First-principles data

Within r²SCAN, monoclinic La2NSeF (space group C2/m, No. 12) is found to have a mean La–neighbor distance (3 nearest neighbors) of 2.434 Å. BaSrZn2In2 (space group P-3m1) was studied in SG4, where its atomic volume equals 28 Å^3/atom. rhombohedral ScInN2 (space group R3m, No. 160) (+1.5% uniaxial strain along [0001], other dimensions held) was studied in r²SCAN, where its mean nearest-neighbour (NN) spacing equals 2.130 Å, its min. Sc–1NN distance equals 2.110 Å and its longest Sc–neighbour distance in the first coordination sphere equals 2.126 Å. Sr4Cu2N (space group I4/mmm) was studied in PET-OMat-S (machine-learned potential), where its c44 equals 12.86 GPa, its ν (Hill average) equals 0.285, its longitudinal acoustic velocity (polycrystalline average) equals 3.628 km s⁻¹, its polycrystalline shear wave velocity equals 1.990 km s⁻¹ and its elastic Debye temperature θD equals 213.2 K. TiVN (space group P4/mmm) was studied in HISS, where its average DOS within approximately ±0.2 eV of the Fermi level equals 0.503 states/eV per atom and its average electron speed at the Fermi level equals 4.244 10⁵ m/s. Within r²SCAN, Ni2In-type SrF2 (space group P63/mmc) is found to have a formation energy of -4.1 eV/atom. In the lab, SrF2 (Fm-3m) shows a formation enthalpy of -1216.3 kJ/mol, or -4.202 eV/atom (298 K). Within r2SCAN+D3(BJ)-ATM, rhombohedral CIn4Cl6O (space group R3m, No. 160) is found to have a CBM effective mass of 1.40 mₑ. InSn (space group P4/mmm) was studied in PET-OMat-S (machine-learned potential), where its atomic volume equals 28 Å^3/atom. Within r²SCAN, rhombohedral ScGaZnO4 (space group R3m, No. 160) (+1.5% biaxial strain in the (0001) plane, other dimensions held) (remark: without LO-TO splitting) is found to have a highest optical phonon frequency at Γ of 645 cm-1. Within CAM-B3LYP, trigonal Sr3Ti2PbO9 (space group P-3m1, No. 164) is found to have an atomic volume of 13 Å^3/atom. Y2Ir2Cu (space group Immm) (-3% uniaxial strain along [010]) was studied in PBEsol, where its average DOS within approximately ±0.2 eV of the Fermi level equals 0.682 states/eV per atom, its E_strain equals 7.952 meV per atom and its axial stress under uniaxial loading (tensile positive) equals -4.418 GPa. Within PBEsol, trigonal In7Pb2 (space group P-31m, No. 162) is found to have an average DOS within approximately ±0.4 eV of the Fermi level of 0.453 states/eV per atom and a highest Γ-point phonon frequency of the simulation cell of 108.3 cm-1. orthorhombic BaAu2SnSe4 (space group I222, No. 23) was studied in PET-MAD-S 1.6 (machine-learned potential), where its G_VRH equals 10.36 GPa, its aggregate Young's modulus Y (VRH) equals 28.04 GPa, its ν (Hill average) equals 0.353, its longitudinal acoustic velocity (polycrystalline average) equals 2.578 km s⁻¹, its polycrystalline shear wave velocity equals 1.229 km s⁻¹ and its elastic Debye temperature θD equals 133.6 K. Ag2CaPbCl6 (space group R3) was studied in revTPSS (remark: doubtful: it includes the strain energy of another functional's geometry), where its formation energy equals -1.2 eV/atom. Within DD-RSH-CAM, AlBN2 (space group P-4m2) is found to have a calculated Eg (direct) of 5.305 eV. Within PBEsol, trigonal PtRh2 (space group P-3m1, No. 164) (on the lattice of PtPd2) is found to have a bulk resistivity at room temperature of 8 micro-ohm cm. orthorhombic LiBiTi2O6 (space group Pmm2, No. 25) was studied in HSE06, where its atomic volume equals 13 Å^3/atom. Within vdW-DF3-opt2, orthorhombic KHg2InSe4 (space group I222, No. 23) is found to have a directionally averaged hole effective mass (harmonic mean) of 1.131 mₑ. Within HSE06, tetragonal SrCuPtGa2 (space group I-4m2, No. 119) is found to have an atomic volume of 20 Å^3/atom. Within PET-OMat-S+D3(BJ) (machine-learned potential), trigonal ZrSn2S5Se (space group P3m1, No. 156) (+1.6% biaxial strain in the (0001) plane) is found to have an atomic volume of 23 Å^3/atom. cubic TiCr3N4 (space group Pm-3m, No. 221) was studied in HSE06 (remark: not the ground state), where its formation energy equals -1.0 eV/atom. Cs3RbSe2 (space group P-4m2) was studied in HSE06, where its calculated bandgap energy equals 2.6 eV. Within PBEsol, monoclinic Ta2WO8 (space group Cm, No. 8) (+2.25% biaxial strain in the (001) plane, other dimensions held) (remark: doubtful) is found to have a min. W–1NN distance of 1.779 Å and a longest W–neighbour distance in the first coordination sphere of 2.097 Å. rhombohedral ZnHfO3 (space group R3c, No. 161) was studied in r²SCAN, where its total (electronic + ionic) dielectric constant equals 28. cubic HfAuIn (space group F-43m, No. 216) (+2% biaxial strain in the (001) plane) was studied in PET-OMat-S (machine-learned potential), where its atomic volume equals 23 Å^3/atom. Within r²SCAN, monoclinic MgHg3SeTe3 (space group Cm, No. 8) is found to have a mass density of 6.733 g/cm3, a mean nearest-neighbour (NN) spacing of 2.745 Å, an a of 16.87 Å, a lattice parameter b of 4.576 Å, a lattice parameter c of 7.855 Å and a lattice parameter β (conventional cell) of 117.7 °. Within PBEsol, monoclinic ScNbS4 (space group P2/c, No. 13) is found to have an atomic volume of 20 Å^3/atom. tetragonal CdY2ScN (space group P4/mmm, No. 123) was studied in PBEsol, where its average DOS within approximately ±0.2 eV of the Fermi level equals 0.749 states/eV per atom, its G_VRH equals 63.62 GPa, its aggregate Young's modulus Y (VRH) equals 155.8 GPa, its c11 equals 183.0 GPa, its c12 equals 27.43 GPa and its c13 equals 64.41 GPa. Within vdW-DF2, rhombohedral In2Ga5As6Sb (space group R3m, No. 160) (remark: doubtful: it includes the strain energy of another functional's geometry) is found to have a formation energy of -0.2 eV/atom. Zr2PdAuCu2In2 (space group P-4m2) was studied in revTPSS, where its atomic volume equals 17 Å^3/atom. Within PBEsol, monoclinic KNaTl2O2 (space group Cm, No. 8) (remark: without LO-TO splitting) is found to have a highest optical phonon frequency at Γ of 349 cm-1. Within PBEsol, monoclinic TaV5N3 (space group Cm, No. 8) is found to have an atomic volume of 11 Å^3/atom.